Simulation summary

According to LAK, K4Cl3F (Pm-3m) (remark: doubtful: it includes the strain energy of another functional's geometry) has an energy of mixing from KCl and KF in the Fm-3m structure of 79.09 meV/atom.